## Nd₂NiRhC₄(100) surface (Pmm2)
RPBE results
C adsorption energy (RPBE): 2.79 eV